Computed values

a single Cl adatom on Mo(100)
functional: PBEsol
shortest interatomic distance to Mo at the equilibrium adsorption site (lowest in energy): 2.58 Å
had at the global-minimum site (zero at the clean surface's outermost atom): 1.65 Å
Bader charge q in the most favorable site: -0.67 e
absolute Hirshfeld spin moment of the adatom at its most stable site: 0.00 μ_B